DFT results

hexagonal diamond (carbon) by PBEsol -> G_VRH 532.6 GPa, modulus of elasticity (Hill average) 1147 GPa, C11 1217 GPa, C12 108.4 GPa, C13 19.13 GPa, C33 1337 GPa; vs experiment: C (diamond, Fd-3m): shear modulus = 536 GPa (Voigt average of single-crystal constants), Young's modulus = 1140 GPa (indenter)
MgLaNS (P4/mmm) by PBEsol -> G_VRH 57.03 GPa, modulus of elasticity (Hill average) 143.2 GPa, C11 221.0 GPa, C12 80.87 GPa, C13 37.01 GPa
BaMg4Pb2Si (P4/mmm) by PET-MAD-S 1.6 (machine-learned potential) -> G_VRH 29.94 GPa, modulus of elasticity (Hill average) 71.98 GPa, C11 86.02 GPa, C12 17.95 GPa, C13 20.75 GPa, C33 72.30 GPa
Zn3Si2GeP6 (C2) by B3LYP -> G_VRH 56.01 GPa, modulus of elasticity (Hill average) 136.1 GPa, ω_max(Γ) of the simulation cell 481.6 cm⁻¹, mixing enthalpy with respect to P-4m2 ZnGeP₂ and P-4m2 ZnSiP₂ -0.509 meV atom⁻¹, Poisson's ratio (Hill) 0.215, longitudinal wave speed c_L in a polycrystal 6.624 km s⁻¹
KNaAl₂Si₂ (P4mm, #99) by PBEsol -> G_VRH 17.83 GPa, modulus of elasticity (Hill average) 44.40 GPa, C11 72.12 GPa, C12 33.45 GPa, C13 15.53 GPa, C33 27.69 GPa
NaSbN₂ (R-3m, #166) by PET-OMAD-S (machine-learned potential) -> G_VRH 71.80 GPa, modulus of elasticity (Hill average) 175.2 GPa, C11 296.5 GPa, C12 70.13 GPa, C13 27.51 GPa, C33 155.9 GPa
Al3In2NAs4 (Imm2) by MACE-MPA-0 (machine-learned potential) -> G_VRH 28.02 GPa, modulus of elasticity (Hill average) 74.29 GPa, ω_max(Γ) of the simulation cell 475.3 cm⁻¹, mixing enthalpy with respect to Imm2 In₅NAs₄ and Imm2 Al₅NAs₄ 61.18 meV atom⁻¹, Poisson's ratio (Hill) 0.326, estimated Vickers hardness (empirical correlation) 4.231 GPa
YRuIrGa₂ (I-4m2, #119) by PET-OMat-S (machine-learned potential) -> G_VRH 39.02 GPa, modulus of elasticity (Hill average) 106.2 GPa, C11 192.6 GPa, C12 84.51 GPa, C13 102.2 GPa, C33 180.9 GPa
ZrIrZnIn (F-43m) by HSE06 -> G_VRH 35.44 GPa, modulus of elasticity (Hill average) 98.89 GPa, C11 168.1 GPa, C12 152.1 GPa, C44 83.66 GPa, Poisson's ratio (Hill) 0.395
Be₂Si₂P₃Sb (C2, #5) by MACE-MPA-0 (machine-learned potential) -> G_VRH 46.13 GPa, modulus of elasticity (Hill average) 116.5 GPa, ω_max(Γ) of the simulation cell 526.9 cm⁻¹, Poisson's ratio (Hill) 0.263, longitudinal wave speed c_L in a polycrystal 6.654 km s⁻¹, aggregate shear-wave velocity V_S 3.776 km s⁻¹
CaRh₂GeP (I4mm, #107) by PET-OMAD-S (machine-learned potential) -> G_VRH 63.93 GPa, modulus of elasticity (Hill average) 162.8 GPa, C11 209.3 GPa, C12 88.46 GPa, C13 79.93 GPa, C33 169.9 GPa
CoNiW2As4 (P-3m1) by SevenNet-l3i5 (machine-learned potential) -> G_VRH 42.07 GPa, modulus of elasticity (Hill average) 115.5 GPa, C11 177.2 GPa, C12 117.1 GPa, C13 155.7 GPa, C33 200.9 GPa
CsLaSSe (R3m, #160) by PET-OMat-S (machine-learned potential) -> G_VRH 18.32 GPa, modulus of elasticity (Hill average) 46.33 GPa, C11 61.94 GPa, C12 19.64 GPa, C13 19.12 GPa, C33 55.49 GPa
Ca₄AgAu₃P₄ (Imm2, #44) by PET-MAD-S 1.6 (machine-learned potential) -> G_VRH 37.41 GPa, modulus of elasticity (Hill average) 95.06 GPa, ω_max(Γ) of the simulation cell 311.0 cm⁻¹, mixing enthalpy with respect to P63/mmc CaAuP and P63/mmc CaAgP 2.648 meV atom⁻¹, Poisson's ratio (Hill) 0.271, longitudinal wave speed c_L in a polycrystal 4.273 km s⁻¹
In₄NPSbAs (I-4, #82) by PET-OMat-S (machine-learned potential) -> G_VRH 28.27 GPa, modulus of elasticity (Hill average) 72.91 GPa, C11 85.00 GPa, C12 45.37 GPa, C13 45.44 GPa, C33 77.43 GPa
Nb5Mn (Cmmm) by MACE-MPA-0 (machine-learned potential) -> G_VRH 49.87 GPa, modulus of elasticity (Hill average) 136.4 GPa, Poisson's ratio (Hill) 0.367, longitudinal wave speed c_L in a polycrystal 5.317 km s⁻¹, aggregate shear-wave velocity V_S 2.434 km s⁻¹, Debye temperature from elastic constants 317.1 K
W2Ge3 (I4/mmm) by PET-OMat-S (machine-learned potential) -> G_VRH 65.16 GPa, modulus of elasticity (Hill average) 173.7 GPa, C11 260.4 GPa, C12 139.5 GPa, C13 115.7 GPa, C33 300.5 GPa
Mo2Al (Fmmm) by EAM (force field) (remark: doubtful: it relaxed to a cell whose proportions differ from the given one's by over 8%) -> G_VRH 52.83 GPa, modulus of elasticity (Hill average) 138.8 GPa, Poisson's ratio (Hill) 0.313, longitudinal wave speed c_L in a polycrystal 5.130 km s⁻¹, aggregate shear-wave velocity V_S 2.675 km s⁻¹, Debye temperature from elastic constants 350.7 K
V₄Pt (R-3m, #166) by PET-MAD-S 1.6 (machine-learned potential) -> G_VRH 66.57 GPa, modulus of elasticity (Hill average) 178.9 GPa, C11 285.6 GPa, C12 175.2 GPa, C13 131.4 GPa, C33 275.7 GPa
Sr₅CaO₆ (C2/m, #12) by rigid-ion Morse (force field) -> G_VRH 44.46 GPa, modulus of elasticity (Hill average) 112.8 GPa, Poisson's ratio (Hill) 0.269, longitudinal wave speed c_L in a polycrystal 5.388 km s⁻¹, aggregate shear-wave velocity V_S 3.031 km s⁻¹, Debye temperature from elastic constants 395.1 K
KRbGa₂F₆ (P1, #1) by PET-MAD-S 1.6 (machine-learned potential) -> G_VRH 10.78 GPa, modulus of elasticity (Hill average) 28.08 GPa, ω_max(Γ) of the simulation cell 584.2 cm⁻¹, mixing enthalpy with respect to P-1 RbGaF₃ and P-1 KGaF₃ 1.991 meV atom⁻¹, Poisson's ratio (Hill) 0.303, longitudinal wave speed c_L in a polycrystal 3.322 km s⁻¹
Sc2Cl2I3Br (P1) by PET-MAD-S 1.6+D3(BJ) (machine-learned potential) -> G_VRH 6.72 GPa, modulus of elasticity (Hill average) 16.97 GPa, ω_max(Γ) of the simulation cell 314.0 cm⁻¹, mixing enthalpy with respect to C2/m ScClI₂ and C2/m ScClBr₂ 2.947 meV atom⁻¹, Poisson's ratio (Hill) 0.264
cubic perovskite CsVF₃ by HSE06 -> G_VRH 38.78 GPa, modulus of elasticity (Hill average) 97.90 GPa, highest spin magnetic moment among all atomic sites 2.494 μ_B, Poisson's ratio (Hill) 0.262, longitudinal wave speed c_L in a polycrystal 4.874 km s⁻¹, aggregate shear-wave velocity V_S 2.768 km s⁻¹
BeZn5Se6 (P3m1) by PET-MAD-S 1.6 (machine-learned potential) -> G_VRH 31.35 GPa, modulus of elasticity (Hill average) 80.53 GPa, C11 104.5 GPa, C12 44.03 GPa, C13 33.27 GPa, C33 130.8 GPa
LuIrF₆ (R-3, #148) by PET-OMat-S (machine-learned potential) -> G_VRH 17.13 GPa, modulus of elasticity (Hill average) 39.65 GPa, C11 42.83 GPa, C12 -7.42 GPa, C13 17.85 GPa, C33 45.27 GPa
RbSnSb (R3m, #160) by PBEsol -> G_VRH 14.04 GPa, modulus of elasticity (Hill average) 35.02 GPa, C11 45.33 GPa, C12 14.79 GPa, C13 12.18 GPa
RhAl₃ (Pm-3m, #221) by PET-OMat-S (machine-learned potential) -> G_VRH 50.79 GPa, modulus of elasticity (Hill average) 135.8 GPa, C11 208.2 GPa, C12 103.8 GPa, C44 49.86 GPa, Poisson's ratio (Hill) 0.337
La₂NiO₂ (I4/mmm, #139) by HSE06 (remark: doubtful: the cell is unstable against strain in DFT) -> G_VRH 55.06 GPa, modulus of elasticity (Hill average) 139.3 GPa, C11 198.1 GPa, C12 88.80 GPa, C13 55.77 GPa, C33 126.1 GPa
rock-salt calcium selenide by r²SCAN -> G_VRH 36.13 GPa, modulus of elasticity (Hill average) 88.07 GPa, C11 116.8 GPa, C12 19.82 GPa, C44 29.62 GPa, ω_max(Γ) of the simulation cell 198.5 cm⁻¹
MgP₄O₈ (P-1, #2) by PBEsol -> G_VRH 26.06 GPa, modulus of elasticity (Hill average) 61.48 GPa, Poisson's ratio (Hill) 0.180, longitudinal wave speed c_L in a polycrystal 4.943 km s⁻¹, aggregate shear-wave velocity V_S 3.089 km s⁻¹
In2B4P3Sb3 (P3m1) by PBEsol -> G_VRH 52.64 GPa, modulus of elasticity (Hill average) 131.6 GPa, C11 155.7 GPa, C12 49.23 GPa, C13 41.74 GPa, C33 217.6 GPa
Ca₃Sr₃As₄P₂ (P-62m, #189) by MACE-MPA-0 (machine-learned potential) -> G_VRH 26.60 GPa, modulus of elasticity (Hill average) 66.60 GPa, C11 83.84 GPa, C12 36.34 GPa, C13 19.89 GPa, C33 84.18 GPa